r²SCAN predicts that ThPtGe (space group #109) (spin-restricted) has a formation energy of -1.17 eV atom⁻¹.

r2SCAN+rVV10 predicts that Rb2CuInBr6 (space group #225) has a formation energy of -1.28 eV atom⁻¹.

r²SCAN gives CuZnP2O7 (space group #5) a formation energy of -1.99 eV atom⁻¹.

r²SCAN predicts that Li3Ni2Si2 (space group #166) (spin-restricted) has a formation energy of -0.38 eV atom⁻¹.

r2SCAN+rVV10 predicts that β-MnO2 has a formation energy of -2.08 eV atom⁻¹. Experiment gives it a formation enthalpy of -124.2 kcal/mol (pyrolusite, 298 K).

r²SCAN predicts that NiTaS2 (space group #62) (spin-restricted) has a formation energy of -0.88 eV atom⁻¹.

GGA-PBE predicts that LiSc2Pd (space group #123) has a formation energy of -0.38 eV atom⁻¹.

GGA-PBE gives Ti3Ru (space group Pm-3n) a formation energy of -0.27 eV atom⁻¹.

r2SCAN+rVV10 gives K2InAlS4 (space group #82) a formation energy of -1.30 eV atom⁻¹.

r2SCAN+rVV10 gives Li2Si2Se5 (space group #4) a formation energy of -0.82 eV atom⁻¹.

r2SCAN+U gives MnAl2BO6 (space group #4) a formation energy of -2.83 eV atom⁻¹.

GGA-PBE gives Ba4Mo3O13 (space group I-43m) a formation energy of -2.51 eV atom⁻¹.